r²SCAN predicts that the (10-2) surface of La4Si4O13 in P21 has a specific surface energy of 0.91 J m-2. r²SCAN predicts that the In1 La1 Pt4(331) surface in F-43m has a specific surface energy of 1.33 J m-2. r2SCAN+rVV10 predicts that the Ag1 Br4 Cl2 Cs2 Y1(110) surface in I4/mmm has a specific surface energy of 0.29 J m-2. r²SCAN gives the L12 HoGa₃(211) surface a specific surface energy of 0.78 J m-2. r2SCAN+rVV10 gives the Al3 Ga1 Te6(010) surface in Pm a specific surface energy of 0.50 J m-2. r²SCAN gives the Mo3 N1 Pt1(210) surface in Pm-3m a specific surface energy of 2.50 J m-2. r²SCAN predicts that the (10-10) surface of YPt4B in P6/mmm has a specific surface energy of 1.58 J m-2. r²SCAN gives the Pt2 Ta1 W1(001) surface in P4/mmm a specific surface energy of 2.76 J m-2. r²SCAN gives the (001) surface of Sn2TeSe in Pmc21 a specific surface energy of 0.13 J m-2. r2SCAN+U gives the In1 Mg1 O2(10-11) surface in R-3m (remark: perhaps lowered by a distortion) a specific surface energy of 0.10 J m-2. r²SCAN gives the Al1 Sb1(21-30) surface in P6₃mc a specific surface energy of 0.66 J m-2. r2SCAN+rVV10 gives the B20 Er3 Ho3 Ta4(111) surface in Cmmm a specific surface energy of 2.84 J m-2. r²SCAN gives the (101) surface of Ga16AlSn7O39F in Pm a specific surface energy of 1.02 J m-2. r²SCAN predicts that the Al1 Ge1 Mg1 O6 Y1(10-1) surface in P2₁/c has a specific surface energy of 1.40 J m-2. r²SCAN gives the (110) surface of wurtzite-stannite Cu2CdGeS4 in Pmn21 a specific surface energy of 0.33 J m-2. r²SCAN gives the Ag2 As3 O12 Tl1 Zn2(101) surface in I4₁/acd (remark: perhaps lowered by a distortion) a specific surface energy of 0.81 J m-2.